Computed values

* single Hf dopant replacing a host atom 5.2 Å under the Mo(111) surface: rev-vdW-DF2 z(Hf) − z(top atoms of clean surface) -5.14 Å, distance of Hf from the ideal lattice position 0.06 Å, nearest Hf–Mo separation 2.70 Å, net Bader charge of Hf 0.99 e, Δr$_{max}$ (host atoms) 0.08 Å